Computed values

Cl at the Σ9 (114)[1-10] symmetric tilt grain boundary in bcc W, 1.17 solute atoms per nm² by DFT-r2SCAN (remark: this method missed its lab check) -> most negative segregation energy among the sites, from the most stable site in bulk W (negative = attractive) -3.21 eV